| formula | space group | theory | plasma energy ratio ħω_p(highest)/ħω_p(middle) from the r2SCAN meta-GGA |
|---|---|---|---|
| N3 Os1 Sr2 | Immm | DFT (r2SCAN) | 6.5 |